DFT results

formula, symmetry, system, functional, result, observed
tetragonal ordered W0.75Mo0.25O3, P4, "point defect N(O) (site 6 of 6), 1 in every 24 substituted", DFT-PBEsol, unit cell dimension a 5.233 Å; c 7.933 Å; average distance from the dopant site to its nearest neighbor 1.795 Å; lattice volume change on a per-atom basis 0.592 %, -
trigonal TiSn3S4Se4, P3m1, "point defect Al(Sn) (next to 6 Se), 1 in every 9 substituted", PBE+D3(BJ), unit cell dimension a 3.656 Å; c 23.36 Å; mean distance between the dopant and its 6 nearest neighbours 2.560 Å; lattice volume change on a per-atom basis -2.333 %, -
hexagonal ScCd3, P63/mmc, "point defect Zr(Sc), 1 in every 6 substituted", DFT-PBE, unit cell dimension a 6.385 Å; c 4.907 Å; mean distance between the dopant and its 12 nearest neighbours 3.132 Å; lattice volume change on a per-atom basis -0.294 %, -
monoclinic Li3Ti2Ni2O8, C2/m, -, DFT (LDA), unit cell dimension a 9.830 Å; cell parameter along the b axis 5.760 Å; c 5.771 Å, -
rhombohedral Li2NbBiO6, R-3, -, DFT-PBE, unit cell dimension a 5.266 Å; c 14.46 Å, -
NiGe, -, "(100) film, about 8 Å thick", DFT-PBEsol, unit cell dimension a 3.460 Å; cell parameter along the b axis 5.725 Å; average distance from each atom to its closest neighbor 2.347 Å; height difference Δz between the highest and lowest atoms 7.137 Å, -
trigonal InGaAlSb3, P3m1, -, DFT-PBEsol, unit cell dimension a 4.432 Å; c 10.87 Å; calculated density 5.179 g/cm³; average distance from each atom to its closest neighbor 2.684 Å; closest atom–atom distance 2.659 Å, -
Hf4AuZn, C2/m, -, DFT-PBEsol, unit cell dimension a 11.80 Å; cell parameter along the b axis 3.214 Å; c 6.387 Å; calculated density 13.91 g/cm³; average distance from each atom to its closest neighbor 2.899 Å; interaxial angle β in the conventional cell 105.7 °, -
Hf2ZrSe3Te3, P3m1, -, PBE+D3(BJ), unit cell dimension a 3.799 Å; c 19.11 Å, -
trigonal InGa2PAs2, P3m1, "point defect Se(As) (next to 1 Ga and 3 In), x_Se = 25%", DFT-PBEsol, unit cell dimension a 4.032 Å; c 10.26 Å; mean distance between the dopant and its 4 nearest neighbours 2.679 Å; lattice volume change on a per-atom basis 2.169 %, -
Si3C, P3m1, -, DFT-PBEsol, unit cell dimension a 3.360 Å; c 5.915 Å, -
3C-AlN, -, -, DFT-PBE, unit cell dimension a 4.401 Å, "a = 4.38 Å (zincblende, 298 K)"